Calculated properties

Compound; Symmetry; Case; Method; Result
GeSi5C6; P3m1; under 6 GPa; GFN1-xTB (tight binding); me* 0.63 m0
zinc-blende CdTe; F-43m; ε_biax = -2.4% in the (001) plane; PBE+D3(BJ); "strain energy per atom 5.033 meV per atom; average in-plane stress (tensile positive) -0.982 GPa"